1. free-standing α-Ga2O3(0001) thin film (corundum, R-3c, 8 cation layers), indices defined for lattice constants 5.0, 5.0, 13.4 Å, nothing adsorbed: r2SCAN+rVV10 (remark: not checked against measurements) mean surface M–(μ_3-O) bond distance 1.89 Å, mean net Bader charge of surface O coordinated to 3 metal atoms -1.26 e
2. CuAl2 (I4/mcm), free-standing 2.26 nm thick (110) film, 21 atomic layers, both faces Al-terminated and cut 1.35 Å above the next Al layer: PBEsol on rescaled r2SCAN geometries (remark: this method missed its lab check on elements' work functions) electron work function 4.44 eV
3. CH3CH2CH2C adsorbed on Ru(10-15): rev-vdW-DF2 (remark: this method missed its lab check) formation energy referenced to gas-phase CH4 and H2 1.87 eV
4. gas-phase protolysis Ir(acac)(CO)2 + H2O2 → Ir(OOH)(CO)2 + Hacac, Hacac: acetylacetone (enol), acac: acetylacetonate: r2SCAN-D4//ωB97X-D3(BJ) (remark: the same calculation in ωB97M-V missed its lab check on activation energies; the saddle lies below the separated products; part of the path wasn't followed, so the barrier may be higher) activation enthalpy at 298 K relative to the separated reactants on the singlet surface 26.5 kJ/mol
5. H loss from adsorbed NH3 to give NH2* and H* on β-Mo2N(001) with Mo/N termination: rev-vdW-DF2 (remark: this method missed its lab check; the program warned about an electronic state) forward activation barrier from the adsorbed reactant 1.12 eV
6. Ca_i in a-C:H with 36 at.% H, EF at midgap: r²SCAN (remark: not checked against measurements; the glass is a bond-switching model; charge or spin leaves the guest in some cells) most stable charge state 1 e
7. extra tin atom in CH2-bridged organosilicate glass (SiCOH) with a CH2 bridge fraction of 0.25, averaged over the lowest-energy site in each cell: r²SCAN (remark: not checked against measurements; the glass is a bond-switching model) transition level ε(+/2+) measured from the VBM 1.29 eV, transition level ε(0/+) measured from the VBM 2.04 eV
8. β-ZrF4 (100) facet, reaction Zr* + 4 F* + Hhfac(g) → Zr vacancy + ZrF3(hfac)(g) + HF(g) at a top Zr atom (originally bonded to 6 F), in-plane supercell area: 1.54 nm2: HSE06-D3(BJ)//r2SCAN+rVV10 (remark: r2SCAN+rVV10 missed its lab check on which materials etch) ΔE_overall per atom removed 3.03 eV
9. SiO2(101) surface (α-cristobalite) bearing 4.9 OH/nm² as single silanols, reaction O-Hf(C5H5)(NMe2)2* + OH → O-Hf(C5H5)(NMe2)(NMeCH2)* + H2O (hydrogen abstraction by a radical; following O-H* + HfCp(NMe2)3 → O-Hf(C5H5)(NMe2)2* + HNMe2; the grafted Hf is bonded to one O of the surface), 1.63 nm² simulation cell: r2SCAN+rVV10 ZPE(separated products) − ZPE(separated reactants) -0.03 eV
10. amorphous In-Ga-Zn-O (In:Ga:Zn = 1:3:2), nearest metal to an H on metal at interstitial H (charge -1): r2SCAN ΔSCF (remark: not checked against measurements; a learned potential made the glass; without the cell's charged background, about 0.2 eV higher per unit of positive charge; some sites include a lasting rearrangement of the glass; most sites probably have a lower form) average Ga 2p binding energy shift for 6 sites occupied by Ga, with respect to the Ga average in the defect-free film -0.31 eV, Ga 2p binding energy minus its mean value in the defect-free film (minimum over 6 Ga sites) -0.72 eV, shift in Ga 2p core-electron binding energy (ΔCEBE) from the Ga average of the film without defects, maximum of 6 gallium sites 0.09 eV, Ga 2p core-level binding energy shift relative to the Ga average in the defect-free film, averaged over the 3 sites bonded to 3 O and 1 H -0.38 eV, Ga 2p core-level binding energy shift relative to the Ga average in the defect-free film, averaged over the 3 sites bonded to 4 O and 1 H -0.23 eV, average In 3d binding energy shift for 4 sites occupied by In, with respect to the In average in the defect-free film -0.11 eV
11. Os (P6_3/mmc, hexagonal), S on Os's site at the I2 stacking fault on (0001): r²SCAN (remark: this method missed its lab check; the reference site may not be converged; a lower structure may be missing) Δγ per 1% of sites (dilute random solution estimate) -39.1 mJ/m²
12. the product complex of the gas-phase reaction Si(CH3)3(OCH3) + HOSiH2OSiH2OH → Si(CH3)3(OSiH2OSiH2OH) + CH3OH, singlet; second reactant: a molecular model of a pair of neighbouring silanols; surface modeled: silica: ωB97M-V//ωB97X-D3(BJ) (remark: not checked against measurements) enthalpy minus the summed enthalpies of the isolated reactants, all at 298 K -64.5 kJ/mol
13. the gas-phase dissociative ionization e⁻ + SiH3(CH2Ph) → SiH2(CH2Ph) + H⁺ + 2 e⁻: ωB97M-V//ωB97X-D3(BJ) (remark: not checked against measurements) thermochemical threshold Eth(0 K) 17.40 eV
14. Pca2₁ Hf0.5Zr0.5O2 with 12.5% Dy on cation sites, compensated by vacancies on 3.12% of O sites, zero stress, single Hf14Zr14Dy4O62 SQS, homogeneous polarization switching via Pbcm, O ions crossing the cation planes: r2SCAN+rVV10 mean anion travel with respect to the cation sublattice 0.771 Å, effective anion charge averaged over the switching path -2.01 e
15. Al (Fm-3m, cubic), Mn-Mn pair (Mn on Al's site), 108-site supercell, 3.96 Å apart, on lattice sites 3.99 Å apart, sharing 4 host neighbours, parallel moments: r²SCAN (remark: not checked against measurements) energy of another magnetic state above this one (with antiparallel moments) 0.022 eV
16. outward diffusion of O at the Ru/Si-terminated CsCl-type RuSi(110) surface, 1.4 O atoms/nm², from its most stable site up to 2.15 Å deep to that on the surface: r2SCAN+rVV10 + harmonic transition-state theory on rescaled rev-vdW-DF2 geometries and vibrations (remark: not checked against measurements) log₁₀ k (T = 200 °C, k in s⁻¹) 11.5, log₁₀ k (T = 300 °C, k in s⁻¹) 11.7, log₁₀ k (T = 400 °C, k in s⁻¹) 11.9